DFT results

| formula | symmetry | method | result |
|---|---|---|---|
| ScAl$_{2}$In$_{3}$N$_{6}$ | Cm | GGA-PBEsol | cell volume per atom 13 Å³ per atom |
| CdHgZn$_{2}$S$_{4}$ | P3m1 | PET-OMat-S (machine-learned potential) | c$_{44}$ 20.09 GPa; Poisson's ratio (Voigt–Reuss–Hill average) 0.329; longitudinal wave speed c$_{L}$ in a polycrystal 4.154 km s⁻¹; v$_{t}$ (polycrystal) 2.099 km s⁻¹; θ$_{D}$ from the mean sound velocity 245.4 K |